Ti3AlN (Pm-3m): calculated and measured properties

Lattice constant a. Measurements give 4.112 Å (cubic) and 4.11 Å (cubic antiperovskite). Calculations give 4.087 Å with PBEsol, 4.128 Å with PBE and 4.117 Å with r2SCAN.